According to r2SCAN, SrSn<sub>2</sub>SbAs (C2/m) has an average distance from Sb to its 6 nearest neighbors of 3.120 Å and an average distance from As to its 6 nearest neighbors of 3.027 Å.
According to r2SCAN, Sc<sub>4</sub>PAsBiSb (P2/m) has an average distance from Sb to its 6 nearest neighbors of 2.923 Å and an average distance from Bi to its 6 nearest neighbors of 2.977 Å.